First-principles data

Substitutional nitrogen on the carbon site complexed with substitutional boron on the silicon site in 4H-silicon carbide (4H polytype, charge 0, C3v symmetry, atom: the defect's B, with 3 C as neighbours) was studied in RPBE at r²SCAN's lattice, where its Einstein frequency along the stiffest axis (all other atoms fixed) equals 739 cm-1. Within r²SCAN, substitutional oxygen on the nitrogen site complexed with substitutional magnesium on the silicon site in beta-silicon nitride (charge -1, Cs symmetry, atom: the defect's O, with 2 Si and 1 Mg as neighbours) is found to have an Einstein frequency along the stiffest axis (all other atoms fixed) of 784 cm-1, a second-highest vibrational wavenumber from the single-atom partial Hessian (all other atoms frozen) of 615 cm-1 and a lowest principal Einstein frequency of the atom with the rest of the lattice held fixed of 370 cm-1. Within r²SCAN, Ge on Al's site next to interstitial H in α-Al2O3 in R-3c (charge -2, C3 symmetry, atom: the defect's H, with 1 Ge and 1 Al as neighbours) is found to have an Einstein frequency along the stiffest axis (all other atoms fixed) of 2431 cm-1, a second-highest vibrational wavenumber from the single-atom partial Hessian (all other atoms frozen) of 1187 cm-1 and a lowest principal Einstein frequency of the atom with the rest of the lattice held fixed of 1182 cm-1. Substitutional phosphorus on the silicon site complexed with substitutional hafnium on the silicon site in alpha-quartz silicon dioxide (charge +1, C1 symmetry, atom: the defect's P, with 4 O as neighbours) was studied in PBEsol at r²SCAN's lattice, where its Einstein frequency along the stiffest axis (all other atoms fixed) equals 772 cm-1. Within r²SCAN, chlorine in an interstitial position complexed with a substitutional carbon dopant in Si (silicon) (charge -1, Cs but nearly C3v symmetry, atom: the defect's C, with 3 Si as neighbours) is found to have an Einstein frequency along the stiffest axis (all other atoms fixed) of 657 cm-1, a second-highest vibrational wavenumber from the single-atom partial Hessian (all other atoms frozen) of 654 cm-1 and a lowest principal Einstein frequency of the atom with the rest of the lattice held fixed of 418 cm-1. Ga on Hf's site next to N on O's site in HfZrO4 in Pc (polar orthorhombic phase, Hf and Zr in alternate (001) planes, charge +2, at a 4-fold site of O, C1 symmetry, atom: the defect's N, with 2 O, 1 Ga and 2 Zr as neighbours) was studied in r²SCAN, where its Einstein frequency along the stiffest axis (all other atoms fixed) equals 788 cm-1, its second-highest vibrational wavenumber from the single-atom partial Hessian (all other atoms frozen) equals 600 cm-1 and its lowest principal Einstein frequency of the atom with the rest of the lattice held fixed equals 572 cm-1. Substitutional carbon on the boron site in h-boron nitride (at the measured lattice, charge +1, D3h symmetry, atom: the defect's C, with 3 N as neighbours) was studied in HSE06, where its Einstein frequency along the stiffest axis (all other atoms fixed) equals 1221 cm-1. Within r²SCAN, hydrogen in an interstitial position complexed with fluorine in an interstitial position in monoclinic hafnia (charge 0, C1 symmetry, atom: the defect's F, with 3 Hf and 6 O as neighbours) is found to have an Einstein frequency along the stiffest axis (all other atoms fixed) of 498 cm-1, a second-highest vibrational wavenumber from the single-atom partial Hessian (all other atoms frozen) of 382 cm-1 and a lowest principal Einstein frequency of the atom with the rest of the lattice held fixed of 228 cm-1. Within r²SCAN, a gallium monovacancy complexed with substitutional fluorine on the nitrogen site in GaN (gallium(III) nitride) (charge -1, Cs symmetry, atom: the defect's F, with 3 Ga as neighbours) is found to have an Einstein frequency along the stiffest axis (all other atoms fixed) of 307 cm-1, a second-highest vibrational wavenumber from the single-atom partial Hessian (all other atoms frozen) of 293 cm-1, a lowest principal Einstein frequency of the atom with the rest of the lattice held fixed of 234 cm-1 and an Einstein frequency along the stiffest axis (all other atoms fixed, 72-site supercell, single k-point) of 307 cm-1. Substitutional boron on the magnesium site complexed with substitutional boron on the magnesium site in MgO (magnesia) (charge 0, C2 symmetry, atom: the other of the defect's two B, with 3 O, 1 B and 3 Mg as neighbours) was studied in r²SCAN (remark: the structure may be metastable in r2SCAN), where its Einstein frequency along the stiffest axis (all other atoms fixed) equals 1081 cm-1, its second-highest vibrational wavenumber from the single-atom partial Hessian (all other atoms frozen) equals 694 cm-1 and its lowest principal Einstein frequency of the atom with the rest of the lattice held fixed equals 586 cm-1. Substitutional nitrogen on the oxygen site complexed with substitutional nitrogen on the oxygen site in InGaZnO4 (IGZO) in P2/m (Ga and Zn ordered in rows, charge +2, C1 symmetry, atom: the other of the defect's two N, with 1 N, 1 Ga and 2 Zn as neighbours) was studied in r²SCAN (remark: the ground state's spin is unsure), where its Einstein frequency along the stiffest axis (all other atoms fixed) equals 974 cm-1, its second-highest vibrational wavenumber from the single-atom partial Hessian (all other atoms frozen) equals 454 cm-1 and its lowest principal Einstein frequency of the atom with the rest of the lattice held fixed equals 398 cm-1. Hydrogen in an interstitial position complexed with substitutional phosphorus on the silicon site in zircon-type hafnium orthosilicate (charge 0, Cs symmetry, atom: the defect's H, with 1 P as neighbours) was studied in r²SCAN, where its Einstein frequency along the stiffest axis (all other atoms fixed) equals 2590 cm-1, its second-highest vibrational wavenumber from the single-atom partial Hessian (all other atoms frozen) equals 1497 cm-1 and its lowest principal Einstein frequency of the atom with the rest of the lattice held fixed equals 1052 cm-1.